{"formula": "Pd₃Pt₂Ni₃", "sg": "R3m", "case": "fixed Fe₃Pt₂Ni₃ cell", "xc": "DFT-r2SCAN", "net spin moment [μB/atom]": 0.51}
{"formula": "ordered Ga₀.₈Al₀.₂P", "sg": "I4̄m2", "case": "under 3 GPa", "xc": "WC", "calculated direct gap Eg,dir [eV]": 1.420}
{"formula": "GaB₄AsSb₄", "sg": "R3m", "xc": "PET-OMAD-S (machine-learned potential)", "cell volume per atom [Å^3/atom]": 18.7}
{"formula": "Rh3IrAl4", "sg": "P4/mmm", "case": "-2% biaxial strain in the (110) plane", "xc": "DFT-PBEsol", "calculated band-gap energy [eV]": 0.00}
{"formula": "B₂PSb", "sg": "I4̄2d", "xc": "DFT-r2SCAN", "cell volume per atom [Å^3/atom]": 14.5}
{"formula": "Cs₂CeI₆", "sg": "Fm3̄m", "xc": "PET-OMat-S (machine-learned potential)", "remark": "without LO-TO splitting", "top zone-centre optical mode [cm^-1]": 157}
{"formula": "ordered Ti₂Ru₃BiSb₀.₅As₀.₅", "sg": "Cm", "case": "-3% (001) biaxial strain", "xc": "DFT-PBEsol", "cell volume per atom [Å^3/atom]": 16.1}
{"formula": "CrP2", "sg": "P63/mmc", "xc": "DFT-HSE06", "calculated direct gap Eg,dir [eV]": 0.817, "mh* (harmonic average over directions) [m_e]": 0.555}
{"formula": "CrMoF₆", "sg": "R3̄", "xc": "DFT-PBEsol", "lattice constant a [Å]": 5.046, "c [Å]": 13.76, "calculated density [g/cm³]": 4.300, "⟨dNN⟩ [Å]": 1.946}
{"formula": "Ta2RuAl3", "sg": "P63/mmc", "xc": "HSEsol", "DOS near EF (about ±0.4 eV) [states/eV per atom]": 0.473}
{"formula": "Hf6N6TeS2", "sg": "P-31m", "xc": "DFT-HSE06", "remark": "without LO-TO splitting", "top zone-centre optical mode [cm^-1]": 691}
{"formula": "La₂Y₂PtCu₃", "sg": "Pmm2", "case": "ordered, space group Pmm2, 25% unlike pairs", "xc": "DFT-r2SCAN", "DOS near EF (about ±0.4 eV) [states/eV per atom]": 0.801, "E_rel (reference: Pmm2 ordering, 75% unlike pairs) [meV atom⁻¹]": -0.182}
{"formula": "chalcopyrite AgGaS2", "sg": "I-42d", "case": "+3.6% biaxial strain in the (100) plane", "xc": "DFT-r2SCAN", "average electron effective mass [m_e]": 0.17}
{"formula": "Bi₂TaPO₈", "sg": "P2/c", "xc": "DFT-r2SCAN", "mh* (harmonic average over directions) [m_e]": 1.210}
{"formula": "Rh₄Co₅Ni", "sg": "P6̄m2", "xc": "LDA (VWN)", "DOS near EF (about ±0.2 eV) [states/eV per atom]": 1.298, "spin polarization near EF [%]": -10.42, "largest on-site spin moment [μB]": 1.714}
{"formula": "Ba₂CaMgCd₂Sb₂As₂", "sg": "Cm", "xc": "DFT-HSE06", "cell volume per atom [Å^3/atom]": 29.8}